Formula	Symmetry	Functional	Volume [Å³ per atom]
Na2PdSe2	Cmc21	MACE-MPA-0 (machine-learned potential)	23
KCuCl2	R-3m	PET-OMAD-S (machine-learned potential)	35